Crystal	System	Functional	Remark	Forward activation barrier from the adsorbed reactant [eV]
reaction Rh(EtCp)(cod)* → Rh(cod)* + (EtCp)* on Rh(111) precovered with 7.6 O per nm²	1.57 nm² cell, cod: 1,5-cyclooctadiene	rev-vdW-DF2	this method missed its lab check on clean surfaces' barriers; includes a transfer of charge that depends on the cell, and is probably overstated; the layer has a lower arrangement that the search missed; the layer rearranges into a higher form than its reference, and a lower one may exist; the search may have missed a lower arrangement of the layer; the saddle is mainly another motion than the bond's breaking	1.25